formula	symmetry	system	functional	remark	result
ZrNbNiP	P2$_{1}$/m	(010) facet, 7.1 Å thick	HISS	doubtful: it includes the strain energy of another functional's geometry	surface energy 2.6 J/m²
Hf$_{2}$AlC MAX phase	-	(10$\bar{1}$0) facet, 8.4 Å thick	DFT (r2SCAN)	-	surface energy 2.5 J/m²
Mg2Al2S2Se3	-	neutral Se vacancy (3-fold site) in a sheet, 36-atom cell	HISS	-	calculated widest gap near the Fermi level 1.264 eV; calculated gap between filled and empty levels 1.264 eV
Sc$_{2}$Ni$_{12}$P$_{7}$	P$\bar{6}$	tantalum substitutional on scandium (Ta$_\text{Sc}$) (15-fold site), sublattice concentration 1/4	DFT (r2SCAN)	-	substitution energy 2.3 eV
Sr$_{2}$CuO$_{3}$	Immm	magnesium substitutional on copper (Mg$_\text{Cu}$), sublattice concentration 1/5	optPBE-vdW	doubtful: it includes the strain energy of another functional's geometry	substitution energy -2.8 eV
Ca$_{2}$Ir$_{2}$Ni	Immm	(100) facet, 8.7 Å thick	DFT (PBEsol)	doubtful	density of states within about 0.2 eV of the Fermi level 0.889 states/eV per atom
LiBa$_{2}$CuP$_{2}$	P$\bar{6}$m2	(11$\bar{2}$0) facet, 4.3 Å thick	DFT-LDA	doubtful: it includes the strain energy of another functional's geometry	surface energy 0.6 J/m²
GaAl$_{2}$As$_{3}$	Pmn2$_{1}$	(100) facet, 12.1 Å thick	DFT (PBEsol)	-	electron affinity 4.3 eV
Pd7CuAs2	I4/mmm	Si substituting for As, 1 in 6	DFT (r2SCAN)	-	substitution energy -0.9 eV
TiNb$_{2}$Mo	F$\bar{4}$3m	-	hybrid DFT (HSE06)	doubtful: it includes the strain energy of another functional's geometry	formation energy 0.0 eV per atom
Ta$_{5}$Rh	P4/mmm	(110) facet, 6.9 Å thick	DFT (PBEsol)	-	work function 4.6 eV
CaCrF$_{5}$	C2/c	lutetium substitutional on calcium (Lu$_\text{Ca}$), sublattice concentration 1/4	hybrid DFT (HSE06)	doubtful: it includes the strain energy of another functional's geometry	substitution energy -0.2 eV
NaHClBr	Cm	tellurium substitutional on bromine (Te$_\text{Br}$), sublattice concentration 1/9	RS-DDH	doubtful	calculated widest gap near the Fermi level 3.574 eV
SrPtTeO6	P312	(11-20) surface, 7.9 Å film	DFT (PBEsol)	-	electron affinity 5.4 eV
La$_{3}$Pt$_{2}$Cu$_{4}$	-	(001)-oriented film, thickness ≈ 8 Å, indexed as {10-11} in the underlying hexagonal cell, Au substituted for the outermost Cu	DFT (r2SCAN)	-	density of states within about 0.2 eV of the Fermi level 0.520 states/eV per atom
MoFeRhNi	I$\bar{4}$m2	neutral iron antisite on the nickel site (Fe$_\text{Ni}$), pure-element reservoirs, 36-atom supercell	DFT (r2SCAN)	doubtful	formation energy 0.5 eV